Computed values

With DFT (PBEsol), we obtain for V3Co (Pm-3n) (remark: without LO-TO splitting) a top zone-centre optical mode of 388 cm-1.
Calculations on D022 NbAl3 (I4/mmm) (+2% uniaxial strain along [110]) with DFT (PBEsol) yield a lowest zone-centre optic mode frequency (negative when imaginary) of 171.5 cm-1.